DFT results

HSE06 run on Yb2PdAuSb2 (ytterbium palladium gold antimonide) [P-4m2, no. 115] finished: calculated E_gap = 0.00 eV
r²SCANh run on Cs2USe4 [I4/mmm] finished: calculated E_gap = 0.94 eV
TASK run on Fe2P2O7 [C2/m], +1% uniaxial strain along [010] (remark: doubtful: this method may have relaxed the cell to another structure than the given one) finished: calculated E_gap = 0.64 eV
r²SCAN0 run on NaGaCr2O8 (sodium gallium chromium oxide) [C2/m, no. 12], +3.6% biaxial strain in the (100) plane finished: calculated E_gap = 4.50 eV
rVV10 run on C7H6Bi2 [P2_1, no. 4] finished: calculated E_gap = 0.97 eV
PBEsol+D3(BJ) run on O [C2/m], at 1.5 GPa finished: calculated E_gap = 1.03 eV
HISS run on Cu-Au-Sn compound Cu6AuSn [P-6m2, no. 187] finished: calculated E_gap = 0.00 eV
HSE06 run on Pb3Zn3S2Se4 [P-3m1, no. 164] (remark: doubtful: so small a gap may close between the k-points) finished: calculated E_gap = 0.04 eV